Task: estimate the r2SCAN+rVV10 result for Ag3AsSe4 (space group I-42m).
Answer: imaginary dielectric function ε2 (interband only) at 3 eV 9.5 and imaginary dielectric function ε2 (interband only) at 5 eV 5.4

Q: What does r2SCAN give for orthorhombic V6IrGa (space group Amm2, #38)?
A: The imaginary dielectric function ε2 (interband only) at 0.5 eV is 76, the imaginary dielectric function ε2 (interband only) at 0.75 eV is 73, the imaginary dielectric function ε2 (interband only) at 1 eV is 72, the imaginary dielectric function ε2 (interband only) at 1.25 eV is 62, the imaginary dielectric function ε2 (interband only) at 1.5 eV is 46 and the imaginary dielectric function ε2 (interband only) at 2 eV is 29.